DFT results

formula & system & theory & remark & optical permittivity perpendicular to c & optical permittivity along c \\
\hline
wurtzite ZnO with La on 12.5% of the cation sites and compensating vacancies on 6.25% of the cation sites & stress-free, one quasi-random Zn39La6O48 cell & LDA & the same calculation in r2SCAN+rVV10 missed its lab check; the cell is held, and may deform if free & 4.64 & 4.73 \\
wurtzite-type Al$_{0.67}$Sc$_{0.33}$N with lanthanum substituted on 16.7% of the cation sites & (0001) film at -2% biaxial strain, one quasi-random Al24Sc16La8N48 cell & GGA-PBEsol & the same calculation in r2SCAN+rVV10 missed its lab check & 6.43 & 6.54 \\
wurtzite-type Al$_{0.67}$Sc$_{0.33}$N with gallium substituted on 8.33% of the cation sites & (0001) film at +3% biaxial strain, one quasi-random Al28Sc16Ga4N48 cell & r2SCAN+rVV10 & this method missed its lab check & 5.15 & 5.46 \\
wurtzite-type AlN with calcium substituted on 8.33% and germanium on 8.33% of the cation sites & stress-free, one quasi-random Al40Ca4Ge4N48 cell & r²SCAN & the same calculation in r2SCAN+rVV10 missed its lab check & 4.44 & 4.61 \\
layer-ordered wurtzite AlN with La on 8.33% of cation sites, filling one basal plane after the next adjacent one & stress-free, Al44La4N48 cell & r²SCAN & the same calculation in r2SCAN+rVV10 missed its lab check & 4.77 & 4.76 \\
wurtzite-type GaN with boron substituted on 8.33% of the cation sites & (0001) film at +3% biaxial strain, one quasi-random Ga44B4N48 cell & LDA & the same calculation in r2SCAN+rVV10 missed its lab check & 5.93 & 5.86 \\
silicon-doped wurtzite AlN (6.25% of the cation sites) with 2.08% compensating cation vacancies & (0001) film at +3% biaxial strain, one quasi-random Al44Si3N48 cell & LDA & the same calculation in r2SCAN+rVV10 missed its lab check & 4.56 & 4.72 \\
wurtzite-type GaN with calcium substituted on 16.7% and tin on 16.7% of the cation sites & stress-free, one quasi-random Ga32Ca8Sn8N48 cell & r²SCAN & the same calculation in r2SCAN+rVV10 missed its lab check & 6.02 & 6.17 \\
wurtzite AlN with Mg on 8.33% of the cation sites and Hf on 8.33% of the cation sites & (0001) film at +3% biaxial strain, one quasi-random Al40Mg4Hf4N48 cell & r²SCAN & the same calculation in r2SCAN+rVV10 missed its lab check & 4.54 & 4.78 \\
wurtzite-type AlN with lithium substituted on 4.17% and phosphorus on 4.17% of the cation sites & stress-free, one quasi-random Al44Li2P2N48 cell & LDA & the same calculation in r2SCAN+rVV10 missed its lab check & 4.49 & 4.71 \\
wurtzite-type ZnO with magnesium substituted on 33.3% of the cation sites & (0001) film at 0% biaxial strain, one quasi-random Zn32Mg16O48 cell & GGA-PBEsol & the same calculation in r2SCAN+rVV10 missed its lab check & 4.10 & 4.19 \\
wurtzite AlN with In on 33.3% of the cation sites & (0001) film at +3% biaxial strain, one quasi-random Al32In16N48 cell & r²SCAN & the same calculation in r2SCAN+rVV10 missed its lab check & 5.15 & 5.29 \\
wurtzite-type AlN with zinc substituted on 8.33% and tin on 8.33% of the cation sites & stress-free, one quasi-random Al40Zn4Sn4N48 cell & LDA & the same calculation in r2SCAN+rVV10 missed its lab check & 4.87 & 5.18 \\
wurtzite Al0.67Sc0.33N with As on 4.17% of the anion sites & stress-free, one quasi-random Al32Sc16N46As2 cell & GGA-PBEsol & the same calculation in r2SCAN+rVV10 missed its lab check & 5.70 & 6.20 \\
wurtzite-type Al$_{0.83}$Sc$_{0.17}$N with gadolinium substituted on 12.5% of the cation sites & stress-free, one quasi-random Al34Sc8Gd6N48 cell & HSE & the same calculation in r2SCAN+rVV10 missed its lab check & 4.82 & 5.01 \\
w-AlN & (0001) film at 0% biaxial strain & LDA & the same calculation in r2SCAN+rVV10 missed its lab check & 4.44 & 4.67 \\
wurtzite-type AlN with calcium substituted on 8.33% and zirconium on 8.33% of the cation sites & (0001) film at -2% biaxial strain, one quasi-random Al40Ca4Zr4N48 cell & GGA-PBEsol & the same calculation in r2SCAN+rVV10 missed its lab check & 5.10 & 5.37 \\
wurtzite-type AlN with gadolinium substituted on 33.3% of the cation sites & (0001) film at +2% biaxial strain, one quasi-random Al32Gd16N48 cell & r2SCAN+rVV10 & this method missed its lab check & 5.44 & 5.49 \\
wurtzite-type Al$_{0.75}$Sc$_{0.25}$N with yttrium substituted on 8.33% of the cation sites & stress-free, one quasi-random Al32Sc12Y4N48 cell & r2SCAN+rVV10 & this method missed its lab check & 5.04 & 5.22 \\
wurtzite-type GaN with strontium substituted on 12.5% and tin on 12.5% of the cation sites & stress-free, one quasi-random Ga36Sr6Sn6N48 cell & HSE & the same calculation in r2SCAN+rVV10 missed its lab check & 5.55 & 5.63 \\
wurtzite ZnO with La on 8.33% of the cation sites and compensating vacancies on 4.17% of the cation sites & stress-free, one quasi-random Zn42La4O48 cell & GGA-PBEsol & the same calculation in r2SCAN+rVV10 missed its lab check & 4.84 & 4.97 \\
wurtzite-type Al$_{0.67}$Sc$_{0.33}$N with lanthanum substituted on 8.33% of the cation sites & (0001) film at +2% biaxial strain, one quasi-random Al28Sc16La4N48 cell & GGA-PBEsol & the same calculation in r2SCAN+rVV10 missed its lab check & 6.00 & 6.24 \\
wurtzite-type AlN with yttrium substituted on 8.33% of the cation sites & (0001) film at -3% biaxial strain, one quasi-random Al44Y4N48 cell & r²SCAN & the same calculation in r2SCAN+rVV10 missed its lab check & 4.41 & 4.63 \\
zirconium-doped wurtzite GaN (18.8% of the cation sites) with 6.25% compensating cation vacancies & stress-free, one quasi-random Ga36Zr9N48 cell & GGA-PBEsol & the same calculation in r2SCAN+rVV10 missed its lab check & 6.37 & 6.60 \\